Relaxed structures from a DFT study of interstitial Be at the As core of the 30° Shockley partial in BAs (F-43m)

They can include metastable forms and reference structures, such as a clean host or a free molecule. Learned potentials proposed many of the starting structures, and made any amorphous part.

The defect in the dipole's cell (As288B288Be, charge -1, net moment 1 μB), relaxed in r2SCAN:
577
Lattice="18.0959 -16.6167 0.8433 17.1672 16.6167 -0.6945 0 0 13.5337" pbc="T T T"
As 10.555 7.943 -0.269
B 12.53 8.633 -0.169
B 24.263 8.656 -0.21
B 14.583 3.104 -0.061
As 14.532 5.177 -0.117
As 20.403 5.184 -0.093
B 16.487 5.868 -0.093
B 22.341 5.885 -0.137
As 16.468 7.94 -0.103
As 22.323 7.949 -0.144
B 18.423 8.63 -0.097
As 12.544 10.717 -0.146
As 18.427 10.702 -0.071
B 14.52 11.398 -0.082
B 20.379 11.394 -0.087
As 18.516 2.416 -0.023
B 20.449 3.115 -0.048
As 14.565 13.473 -0.011
As 20.398 13.466 -0.024
B 16.537 14.168 0.017
As 10.861 -0.383 0.118
B 12.777 0.328 0.065
B 18.602 0.344 0.063
B 10.948 -2.455 0.241
B 22.659 -2.407 0.222
As 24.712 -5.859 0.379
B 9.048 -5.256 0.388
As 9.048 -3.21 0.394
As 26.687 -3.019 0.422
As 7.095 -5.912 0.504
B 26.683 -5.133 0.471
B 5.168 -2.446 0.64
B 28.705 -2.375 0.777
As 5.163 -0.34 0.816
B 3.272 0.357 0.861
As 34.752 -0.354 0.986
B 32.841 0.353 1.027
As 3.533 2.431 1.019
B 5.553 3.092 1.088
As 28.848 -0.295 1.159
As 5.596 5.174 1.159
B 29.112 3.187 1.298
As 29.14 5.236 1.324
B 7.584 5.839 1.314
B 25.254 5.922 1.444
B 9.567 8.655 1.388
As 9.637 2.347 1.492
As 27.179 2.526 1.488
As 11.564 5.161 1.492
As 23.325 5.201 1.541
As 13.517 7.941 1.539
As 25.242 7.972 1.451
As 21.439 2.425 1.644
B 11.602 3.081 1.557
B 23.362 3.133 1.582
As 17.474 5.176 1.609
B 13.53 5.862 1.555
B 19.42 5.869 1.599
As 19.399 7.936 1.59
B 15.483 8.63 1.584
B 21.344 8.627 1.561
As 15.492 10.705 1.612
As 21.342 10.689 1.584
B 17.455 11.395 1.632
B 21.537 0.352 1.726
As 15.581 2.412 1.655
B 17.524 3.106 1.656
As 17.488 13.469 1.698
B 19.442 14.168 1.694
As 13.749 -0.359 1.785
As 19.607 -0.348 1.756
As 25.398 -0.293 1.752
B 9.856 0.295 1.798
B 15.681 0.341 1.759
As 15.785 -14.173 1.86
B 17.743 -13.474 1.852
As 17.796 -11.403 1.91
B 19.76 -10.713 1.928
B 15.869 -7.943 1.945
As 15.856 -5.876 1.93
B 17.802 -5.184 1.92
As 11.915 -3.135 1.939
As 17.759 -3.113 1.868
B 13.843 -2.43 1.877
B 19.703 -2.42 1.866
As 8.017 -0.565 1.888
B 13.915 -10.696 1.959
As 13.922 -8.634 1.975
As 19.781 -8.639 1.95
B 21.747 -7.954 1.992
As 21.741 -5.875 1.972
B 11.95 -5.202 1.983
B 23.703 -5.176 2.034
As 23.67 -3.095 1.964
B 25.62 -2.358 2.021
As 25.697 -8.673 2.136
B 10.025 -7.965 2.071
As 10.015 -5.91 2.075
B 8.071 -2.578 2.14
As 27.677 -5.859 2.207
B 6.116 -5.245 2.225
B 27.164 0.573 2.174
As 6.124 -3.195 2.274
B 29.662 -5.195 2.378
As 29.702 -3.114 2.453
B 31.703 -2.441 2.532
As 2.339 -0.356 2.533
B 6.264 0.325 2.503
B 0.429 0.349 2.573
As 31.891 -0.355 2.704
B 30.018 0.349 2.781
As 6.536 2.385 2.793
As 30.077 2.453 2.93
B 28.169 5.929 3.034
B 8.57 3.019 3.091
B 26.208 3.292 3.139
As 8.576 5.128 3.056
As 26.208 5.297 3.132
B 10.553 5.847 3.148
As 10.553 7.946 3.116
B 22.346 5.879 3.246
As 22.324 7.941 3.239
B 12.527 8.635 3.216
B 24.268 8.633 3.175
As 12.541 10.721 3.241
As 12.621 2.396 3.296
As 24.328 2.462 3.278
B 14.575 3.1 3.322
B 20.455 3.111 3.333
As 14.527 5.173 3.267
As 20.407 5.18 3.289
B 16.484 5.865 3.29
As 16.466 7.938 3.279
B 18.421 8.628 3.286
As 18.426 10.7 3.311
B 14.517 11.399 3.307
B 20.379 11.39 3.294
B 18.62 0.343 3.439
B 24.363 0.37 3.389
As 18.521 2.415 3.358
As 14.556 13.475 3.38
As 20.406 13.463 3.353
B 16.527 14.169 3.408
As 18.69 -14.177 3.535
B 16.769 -2.422 3.546
As 10.81 -0.391 3.53
As 16.687 -0.35 3.456
As 22.482 -0.336 3.455
B 12.745 0.325 3.467
B 14.843 -13.464 3.579
B 20.669 -13.478 3.56
As 14.88 -11.395 3.63
As 20.73 -11.406 3.622
B 16.83 -10.706 3.612
As 16.845 -8.636 3.632
B 18.8 -7.947 3.637
As 18.789 -5.876 3.621
B 14.874 -5.188 3.62
B 20.743 -5.187 3.643
As 14.833 -3.12 3.57
As 20.7 -3.114 3.584
B 10.927 -2.46 3.638
B 22.645 -2.407 3.608
B 22.711 -10.73 3.681
As 11.006 -8.643 3.741
As 22.734 -8.646 3.701
B 12.948 -7.947 3.677
As 12.934 -5.885 3.664
B 24.709 -7.959 3.794
As 24.714 -5.86 3.761
B 9.04 -5.249 3.801
As 9.021 -3.198 3.811
As 26.701 -3.033 3.799
As 7.093 -5.929 3.889
B 26.689 -5.141 3.851
B 5.19 -2.468 4.008
B 27.224 0.568 3.999
B 28.732 -2.392 4.139
As 5.283 -0.379 4.153
B 3.368 0.344 4.216
As 34.721 -0.354 4.398
As 28.978 -0.318 4.42
B 32.806 0.352 4.443
As 3.546 2.43 4.397
B 5.549 3.11 4.472
As 5.595 5.187 4.544
B 29.131 3.195 4.647
As 27.211 2.518 4.718
As 29.146 5.24 4.695
B 7.583 5.848 4.701
B 9.566 8.659 4.774
As 9.622 2.346 4.88
B 11.597 3.077 4.941
As 11.56 5.16 4.876
As 23.322 5.2 4.934
B 13.528 5.86 4.938
B 25.252 5.92 4.857
As 13.517 7.939 4.922
As 25.243 7.967 4.856
B 21.343 8.624 4.943
As 25.524 -0.278 5.012
As 15.585 2.412 5.033
As 21.435 2.424 5.035
B 17.528 3.106 5.036
B 23.357 3.134 4.973
As 17.475 5.176 4.99
B 19.421 5.868 4.981
As 19.398 7.935 4.972
B 15.483 8.627 4.967
As 15.494 10.702 4.994
As 21.339 10.685 4.967
B 17.457 11.393 5.014
B 15.698 0.341 5.129
B 21.521 0.35 5.132
As 17.494 13.466 5.077
B 19.451 14.164 5.07
B 17.737 -13.472 5.242
As 13.774 -0.361 5.151
As 19.601 -0.348 5.155
B 9.795 0.292 5.224
As 15.776 -14.173 5.252
As 17.793 -11.401 5.296
B 13.919 -10.694 5.338
B 19.758 -10.71 5.314
As 19.781 -8.636 5.335
B 15.871 -7.943 5.327
As 15.857 -5.877 5.312
B 17.803 -5.185 5.302
As 11.925 -3.143 5.316
As 17.76 -3.115 5.251
As 23.683 -3.083 5.342
B 13.851 -2.433 5.255
B 19.702 -2.421 5.252
As 13.925 -8.634 5.356
B 21.748 -7.95 5.376
As 21.744 -5.87 5.356
B 11.955 -5.211 5.364
B 23.71 -5.169 5.415
B 25.645 -2.345 5.385
As 25.696 -8.667 5.522
B 10.031 -7.985 5.454
As 10.026 -5.943 5.452
B 8.046 -2.562 5.548
As 27.674 -5.856 5.595
B 6.114 -5.253 5.608
As 6.115 -3.203 5.66
B 29.656 -5.189 5.767
As 29.688 -3.103 5.849
B 31.682 -2.433 5.924
As 8.037 -0.558 5.929
As 2.378 -0.357 5.886
B 6.22 0.328 5.867
B 0.468 0.351 5.932
As 31.789 -0.341 6.119
B 29.844 0.385 6.204
As 6.525 2.39 6.172
As 30.026 2.467 6.321
As 8.575 5.133 6.441
B 28.178 5.907 6.418
B 8.571 3.026 6.477
B 26.269 3.12 6.512
As 26.244 5.204 6.51
B 10.555 5.849 6.532
As 10.555 7.946 6.499
As 14.533 5.177 6.649
B 22.34 5.881 6.63
As 22.322 7.943 6.623
B 12.529 8.634 6.598
B 24.261 8.644 6.559
As 12.544 10.718 6.621
B 24.513 0.383 6.739
As 12.638 2.4 6.673
As 18.519 2.415 6.741
As 24.349 2.444 6.654
B 14.587 3.105 6.702
B 20.451 3.114 6.717
As 20.403 5.182 6.673
B 16.488 5.867 6.673
As 16.467 7.939 6.663
B 18.422 8.628 6.669
As 18.426 10.699 6.696
B 14.52 11.398 6.685
B 20.377 11.388 6.678
As 20.399 13.459 6.736
As 16.691 -0.351 6.836
As 22.562 -0.336 6.817
B 12.812 0.33 6.828
B 18.612 0.343 6.822
As 14.564 13.473 6.755
B 16.537 14.168 6.783
As 18.702 -14.175 6.914
B 20.677 -13.477 6.939
B 16.772 -2.424 6.927
As 10.909 -0.387 6.893
B 14.819 -13.469 6.967
As 14.87 -11.398 7.016
As 20.733 -11.405 7.004
B 16.825 -10.708 6.997
As 16.843 -8.636 7.016
B 18.799 -7.946 7.021
As 12.937 -5.893 7.047
As 18.79 -5.874 7.005
B 14.876 -5.192 7.003
B 20.747 -5.184 7.027
As 14.838 -3.123 6.951
As 20.707 -3.109 6.966
B 10.947 -2.472 7.012
B 22.659 -2.408 6.988
B 22.711 -10.727 7.067
As 11.006 -8.659 7.126
As 22.734 -8.643 7.086
B 12.948 -7.955 7.06
As 24.712 -5.857 7.146
B 24.708 -7.955 7.18
B 9.059 -5.302 7.167
B 26.683 -5.132 7.238
As 9.055 -3.279 7.159
As 26.686 -3.018 7.189
As 7.094 -5.929 7.27
B 5.174 -2.467 7.385
B 28.704 -2.374 7.544
As 5.211 -0.365 7.518
B 3.323 0.352 7.605
As 34.75 -0.354 7.75
B 32.839 0.354 7.793
As 3.54 2.433 7.784
As 28.846 -0.294 7.927
B 5.552 3.106 7.86
As 5.596 5.184 7.929
B 29.112 3.187 8.066
As 29.14 5.234 8.093
B 7.584 5.849 8.086
B 25.254 5.919 8.213
As 25.244 7.967 8.22
B 9.568 8.658 8.156
As 9.66 2.36 8.255
As 27.179 2.525 8.256
B 11.622 3.09 8.321
B 23.362 3.132 8.35
As 11.571 5.168 8.257
As 23.325 5.2 8.309
B 13.536 5.867 8.321
As 13.52 7.945 8.306
B 21.347 8.628 8.327
As 21.345 10.691 8.35
As 15.593 2.414 8.417
As 21.439 2.424 8.411
B 17.532 3.109 8.42
As 17.478 5.179 8.374
B 19.423 5.87 8.366
As 19.401 7.938 8.357
B 15.485 8.632 8.351
As 15.494 10.707 8.378
B 17.457 11.396 8.398
As 13.809 -0.359 8.528
As 19.609 -0.348 8.522
As 25.397 -0.293 8.52
B 15.72 0.342 8.51
B 21.538 0.351 8.493
As 17.492 13.469 8.462
B 19.448 14.166 8.454
As 15.784 -14.172 8.627
B 17.743 -13.472 8.62
As 17.761 -3.113 8.634
B 13.863 -2.433 8.635
B 19.704 -2.42 8.633
As 8.1 -0.565 8.588
B 9.932 0.311 8.561
As 17.796 -11.401 8.678
B 13.915 -10.697 8.727
B 19.759 -10.712 8.697
As 13.923 -8.635 8.743
As 19.78 -8.638 8.718
B 15.87 -7.944 8.712
As 15.857 -5.877 8.697
As 21.74 -5.873 8.741
B 11.962 -5.214 8.746
B 17.803 -5.184 8.686
As 11.938 -3.148 8.696
As 23.669 -3.094 8.731
B 10.034 -7.987 8.839
B 21.746 -7.952 8.762
As 10.033 -5.944 8.839
B 23.702 -5.175 8.803
B 8.08 -2.586 8.847
B 25.619 -2.357 8.789
As 25.697 -8.667 8.906
B 27.163 0.573 8.944
As 27.678 -5.857 8.975
B 6.121 -5.244 8.987
As 6.13 -3.191 9.027
B 29.663 -5.194 9.144
As 29.702 -3.113 9.22
B 6.292 0.312 9.181
B 31.704 -2.44 9.299
As 2.359 -0.357 9.28
B 0.444 0.35 9.324
As 31.892 -0.354 9.47
B 30.018 0.35 9.548
As 6.556 2.373 9.545
As 30.077 2.454 9.698
As 8.584 5.129 9.822
B 28.17 5.926 9.806
B 8.594 3.018 9.856
B 26.207 3.292 9.908
As 26.209 5.296 9.902
B 10.56 5.851 9.914
As 10.556 7.949 9.882
B 24.271 8.639 9.943
As 24.327 2.462 10.046
As 14.537 5.181 10.032
B 22.347 5.882 10.014
As 16.47 7.942 10.046
As 22.327 7.946 10.006
B 12.53 8.637 9.983
As 12.543 10.722 10.008
As 12.652 2.406 10.055
As 18.523 2.417 10.126
B 14.595 3.111 10.085
B 20.456 3.112 10.101
As 20.408 5.183 10.057
B 16.491 5.871 10.057
B 18.425 8.632 10.052
As 18.43 10.703 10.078
B 14.519 11.4 10.073
B 20.382 11.394 10.059
As 14.56 13.476 10.146
As 20.41 13.465 10.116
As 10.962 -0.375 10.246
As 16.694 -0.349 10.225
As 22.479 -0.336 10.224
B 12.848 0.337 10.189
B 18.624 0.345 10.208
B 24.361 0.37 10.158
B 16.532 14.169 10.173
As 18.695 -14.177 10.3
B 14.843 -13.463 10.346
B 20.675 -13.48 10.328
As 14.839 -3.119 10.337
B 16.774 -2.422 10.313
As 14.88 -11.395 10.399
As 20.732 -11.407 10.389
B 16.83 -10.706 10.38
As 16.845 -8.635 10.4
B 12.95 -7.948 10.446
B 18.799 -7.946 10.405
As 12.939 -5.887 10.433
As 18.788 -5.875 10.389
B 14.877 -5.188 10.388
B 20.742 -5.186 10.412
As 20.699 -3.113 10.353
B 10.966 -2.455 10.383
B 22.644 -2.407 10.376
B 22.713 -10.733 10.454
As 11.009 -8.647 10.513
As 22.735 -8.647 10.471
As 24.714 -5.859 10.529
B 9.059 -5.266 10.544
As 9.058 -3.217 10.523
B 24.709 -7.958 10.564
B 26.689 -5.14 10.619
As 26.701 -3.033 10.566
As 7.101 -5.918 10.653
B 5.19 -2.458 10.757
B 27.224 0.568 10.767
B 28.732 -2.392 10.906
As 5.274 -0.373 10.891
B 3.363 0.343 10.97
As 34.733 -0.354 11.157
As 28.979 -0.318 11.187
B 32.814 0.352 11.204
As 3.553 2.424 11.163
B 5.565 3.083 11.242
As 5.603 5.17 11.31
B 29.131 3.195 11.416
As 8.196 -0.484 11.496
As 27.211 2.517 11.486
As 29.146 5.24 11.466
B 7.587 5.841 11.468
B 9.567 8.657 11.541
As 9.675 2.356 11.636
As 11.575 5.17 11.64
B 25.252 5.924 11.625
As 25.243 7.973 11.624
B 11.627 3.095 11.702
B 23.357 3.135 11.741
As 23.322 5.203 11.702
B 13.537 5.868 11.704
B 19.424 5.873 11.748
As 13.522 7.944 11.689
As 19.403 7.943 11.739
B 15.487 8.631 11.734
B 21.351 8.637 11.71
As 21.35 10.706 11.733
As 25.523 -0.279 11.779
As 15.588 2.415 11.804
As 21.434 2.425 11.804
B 17.53 3.109 11.805
As 17.478 5.18 11.758
As 15.497 10.705 11.761
B 17.459 11.395 11.78
As 17.498 13.468 11.844
B 19.455 14.167 11.837
As 13.781 -0.357 11.925
As 19.596 -0.347 11.927
B 9.989 0.307 11.896
B 15.703 0.343 11.904
B 21.518 0.351 11.903
As 15.779 -14.173 12.018
B 17.74 -13.474 12.008
As 17.758 -3.113 12.021
B 13.855 -2.43 12.021
B 19.7 -2.42 12.021
As 17.794 -11.402 12.063
B 13.918 -10.693 12.107
B 19.759 -10.712 12.081
As 13.924 -8.632 12.126
As 19.781 -8.637 12.102
B 21.748 -7.951 12.145
B 15.87 -7.942 12.096
As 15.856 -5.875 12.082
As 21.744 -5.87 12.123
B 11.957 -5.206 12.13
B 17.802 -5.184 12.072
As 11.93 -3.138 12.082
As 23.682 -3.083 12.109
B 10.03 -7.975 12.223
As 10.027 -5.928 12.219
B 23.709 -5.169 12.183
B 8.093 -2.494 12.23
B 25.645 -2.345 12.152
As 25.698 -8.672 12.289
As 27.675 -5.857 12.361
B 6.132 -5.221 12.376
As 6.13 -3.149 12.414
B 29.656 -5.189 12.534
As 29.69 -3.103 12.616
B 31.685 -2.433 12.69
As 2.378 -0.357 12.653
B 0.469 0.349 12.697
B 6.198 0.302 12.656
As 31.795 -0.341 12.883
As 6.54 2.347 12.944
B 29.848 0.384 12.969
As 30.028 2.466 13.088
B 8.584 2.997 13.235
As 8.58 5.115 13.203
B 28.176 5.913 13.187
B 26.269 3.122 13.279
As 26.243 5.206 13.277
B 10.556 5.844 13.296
Be 7.459 -0.874 13.404
As 12.633 2.4 13.444
As 24.35 2.444 13.421
B 24.513 0.383 13.506
As 16.675 -0.35 13.616
As 22.562 -0.336 13.585
As 18.704 -14.178 13.679
B 14.821 -13.47 13.733
B 20.679 -13.48 13.704
As 14.829 -3.118 13.724
As 20.706 -3.109 13.734
B 16.765 -2.422 13.699
As 14.871 -11.398 13.783
As 20.735 -11.408 13.769
B 16.826 -10.709 13.764
B 22.715 -10.735 13.831
As 16.844 -8.637 13.783
B 12.946 -7.949 13.83
B 18.799 -7.947 13.788
As 12.931 -5.886 13.818
As 18.79 -5.874 13.772
B 14.872 -5.188 13.773
B 20.746 -5.183 13.794
As 11.002 -8.648 13.896
As 22.736 -8.649 13.851
B 24.709 -7.959 13.946
